Simulation summary

Q: What does r2SCAN give for the (100) surface of Na3BSe3 in P21/c?
A: The γ_surf is 0.21 J/m^2.

Q: What does HSE06 give for BiSbAs2 in P3m1?
A: The calculated band gap is 0.00 eV.